Simulation summary

bare W(110), reaction AlMe2(OiPr) → AlC4H10O* + CH3* (AlMe2(OiPr) = isopropoxodimethylaluminium) at a full inhibitor layer of aniline (bound by aniline → C6H6N* + ½ H2; 2.7 per nm²), less one molecule per cell,, 1.48 nm² cell; optB88-vdW//r2SCAN+rVV10 (remark: not checked against measurements); transition-state energy relative to the separated reactants: -1.77 eV; E_a from the adsorbed state: 0.10 eV; TS energy on the inhibited surface relative to that on the uninhibited surface, each at its best site: 0.77 eV; reaction energy from the separated reactants to the adsorbed products: -2.04 eV